Y-Sc-Mg compound Y3Sc2Mg3 (Immm, orthorhombic); r2SCAN; NN Sc–Mg separation: 3.10 angstrom; NN Y–Mg separation: 3.26 angstrom